Simulation summary

PBEsol on HSE06 geometries run on w-AlN, Mg_Al–Y_Al pair, charge 0, spin 1/2, about Cs symmetry, nucleus: N with 3 Al at 1.85 to 1.88 Å and 1 Y at 2.14 Å, 3.7 Å from the atom with the most spin, mean of 2 alike finished: isotropic ¹⁴N hyperfine coupling a = 0.75 MHz, axial ¹⁴N hyperfine coupling b (A∥ = a + 2b) = 2.16 MHz, quadrupole coupling eQVzz/h of ¹⁴N = -0.88 MHz, net spin on the atom (in its Voronoi cell) = 0.045 electrons
r2SCAN on HSE06 geometries run on wurtzite GaN, Pt_Ga defect, charge -1, spin 1, about C3v symmetry, nucleus: N with 4 Ga at 1.93 to 1.96 Å, 4.96 Å from the atom with the most spin, mean of 6 alike (remark: in a test radical the isotropic part was over 25% off the all-electron value) finished: isotropic ¹⁴N hyperfine coupling a = 2.36 MHz, axial ¹⁴N hyperfine coupling b (A∥ = a + 2b) = 0.30 MHz
PBEsol on HSE06 geometries run on c-BN, vanadium dopant on a B site, charge -1, spin 3/2, about C3v symmetry, nucleus: N with 4 B at 1.56 to 1.59 Å, 3.01 Å from the atom with the most spin, mean of 3 alike finished: isotropic ¹⁴N hyperfine coupling a = 3.71 MHz, axial ¹⁴N hyperfine coupling b (A∥ = a + 2b) = 0.17 MHz, quadrupole coupling eQVzz/h of ¹⁴N = 0.24 MHz, net spin on the atom (in its Voronoi cell) = 0.006 electrons
PBEsol on HSE06 geometries run on beta-Si3N4, Ge_Si–Si_N pair, charge +2, spin 1/2, on the N site with 3 Si at a mean 1.74 Å, about Cs symmetry, nucleus: N with 3 Si at 1.72 to 1.74 Å, 3.99 Å from the atom with the most spin, mean of 2 alike finished: isotropic ¹⁴N hyperfine coupling a = 1.83 MHz, axial ¹⁴N hyperfine coupling b (A∥ = a + 2b) = 0.71 MHz, quadrupole coupling eQVzz/h of ¹⁴N = -2.09 MHz, net spin on the atom (in its Voronoi cell) = 0.012 electrons